Computed values

Q: What does PET-OMAD-S (machine-learned potential) give for Nb2W4Mo3 intermetallic [P-3m1, no. 164]?
A: The formation energy is -0.04 eV per atom.

Task: estimate the r²SCAN result for Cu4Zn2SiGeS8 [Pm].
Answer: formation energy -0.64 eV per atom

Task: estimate the LDA result for Ta2AgAl intermetallic [I4/mmm, no. 139].
Answer: formation energy -0.01 eV per atom

Task: estimate the SCAN result for Hf2TaAl intermetallic [P4/mmm, no. 123].
Answer: formation energy -0.19 eV per atom

Task: estimate the r²SCAN result for Co3RhAs4 (cobalt rhodium arsenide) [Pm, no. 6].
Answer: formation energy -0.27 eV per atom

As measured, BaMoO4 (I41/a) has a formation enthalpy of -373.8 kcal/mol, or -2.702 eV/atom (298 K).
Task: estimate the WC result for tetragonal BaMoO4.
Answer: formation energy -2.68 eV per atom

Task: estimate the PET-OMat-S (machine-learned potential) result for Mo3Si4 (molybdenum silicide) [I4/mmm, no. 139].
Answer: formation energy -0.44 eV per atom

Q: What does vdW-DF3-opt1 give for Na2CdGeSe3S [Cm, no. 8]?
A: The formation energy is -0.74 eV per atom.

Task: estimate the PET-OMAD-S (machine-learned potential) result for Sc3CuIn3Si2 [P-62m].
Answer: formation energy -0.49 eV per atom

Task: estimate the r²SCAN result for BaSr3N4Cl2 [P1].
Answer: formation energy -1.38 eV per atom

Q: What does BEEF-vdW give for Sb4SSeTe4 [Pm, no. 6]?
A: The formation energy is -0.15 eV per atom.

Task: estimate the PBEsol result for Sr2MnSO6 [Fm-3m, no. 225] (remark: not the ground state).
Answer: formation energy -1.98 eV per atom

Q: What does r²SCAN give for TaTi2N3 (tantalum titanium nitride) [Amm2, no. 38]?
A: The formation energy is -1.47 eV per atom.

Task: estimate the r²SCAN result for GaB3As3Sb [Cm].
Answer: formation energy 0.15 eV per atom

Task: estimate the PBEsol result for HfZrN2O [I4mm, no. 107].
Answer: formation energy -2.27 eV per atom

Q: What does vdW-DF-cx give for BaSrCaFeO6 [F-43m, no. 216] (remark: doubtful: it includes the strain energy of another functional's geometry)?
A: The formation energy is -2.46 eV per atom.

Task: estimate the PET-OMAD-S (machine-learned potential) result for W3Mo5 intermetallic [C2, no. 5].
Answer: formation energy 0.00 eV per atom

Task: estimate the LDA result for Mg2S3O [P21, no. 4] (remark: doubtful: it includes the strain energy of another functional's geometry).
Answer: formation energy -1.25 eV per atom

Task: estimate the r²SCAN result for LiLaScCd [F-43m].
Answer: formation energy -0.10 eV per atom

Task: estimate the PBEsol result for Ba2LuNbO6 [Fm-3m].
Answer: formation energy -3.20 eV per atom

Q: What does LDA give for Cu2IrZn intermetallic [P4/mmm, no. 123] (remark: doubtful: it includes the strain energy of another functional's geometry)?
A: The formation energy is -0.08 eV per atom.

Q: What does rVV10+SOC give for MgCdSe2 (magnesium cadmium selenide) [P-4m2, no. 115]?
A: The formation energy is -0.91 eV per atom.

Q: What does r²SCAN give for Sn4Ge3Pb2Si [R3m, no. 160]?
A: The formation energy is 0.19 eV per atom.

Task: estimate the HSE06 result for LaAgGaIn intermetallic [F-43m, no. 216] (remark: doubtful: it includes the strain energy of another functional's geometry).
Answer: formation energy -0.45 eV per atom